Simulation summary

Crystal	Space group	System	lab value	Method	Result
hexagonal Cs3Hf12N16	No. 174	-	-	r2SCAN+rVV10	density ρ 10.09 g/cc; energy relative to competing phases 61 meV per atom; atomisation energy per atom 6.84 eV per atom; DOS(EF) 0.08 per eV per atom
Rb12Zn17GeS24	P1	no spin	-	r²SCAN	density ρ 3.77 g/cc; atomisation energy per atom 3.12 eV per atom
cubic La3Cu3Sb4	No. 220	-	-	r²SCAN	density ρ 7.53 g/cc; energy relative to competing phases -6 meV per atom; atomisation energy per atom 4.31 eV per atom
orthorhombic MoB (molybdenum monoboride)	No. 62	-	MoB (phase not stated): density 8.8 g/cm³ (tetragonal)	r²SCAN	density ρ 8.57 g/cc; energy relative to competing phases 41 meV per atom; atomisation energy per atom 6.38 eV per atom; DOS(EF) 0.52 per eV per atom
tetragonal SrIrAl	No. 129	-	-	r2SCAN+rVV10	density ρ 6.97 g/cc; energy relative to competing phases 66 meV per atom; atomisation energy per atom 5.04 eV per atom; DOS(EF) 0.25 per eV per atom
Sc2Ta3Hg2C4	R-3m	-	-	r²SCAN	density ρ 11.53 g/cc; energy relative to competing phases 12 meV per atom; atomisation energy per atom 6.43 eV per atom; DOS(EF) 0.50 per eV per atom
Ti3Pt2N2	R-3m	-	-	r²SCAN	density ρ 10.93 g/cc; atomisation energy per atom 6.40 eV per atom; DOS(EF) 0.611 per eV per atom
tetragonal Nb3B2	No. 127	-	density 7.95 g/cm³ (tetragonal, theoretical density from lattice)	MS2	density ρ 7.94 g/cc; DOS(EF) 0.28 per eV per atom
CaZr3C2N2	R-3m	-	-	r²SCAN	density ρ 5.76 g/cc; energy relative to competing phases 22 meV per atom; atomisation energy per atom 6.85 eV per atom; DOS(EF) 0.09 per eV per atom
Zr2NS2	P-3m1	-	-	r²SCAN	density ρ 4.69 g/cc; atomisation energy per atom 6.17 eV per atom; DOS(EF) 0.236 per eV per atom
K2ZrO3	C2/m	-	K2ZrO3 (Pnma): density 3.3 g/cm³ (single crystal, X-ray density, X-ray diffraction)	r²SCAN	density ρ 3.89 g/cc; energy relative to competing phases -28 meV per atom; atomisation energy per atom 5.34 eV per atom
YWO4	P2/c	-	-	r²SCAN	density ρ 7.66 g/cc; energy relative to competing phases 65 meV per atom; atomisation energy per atom 6.86 eV per atom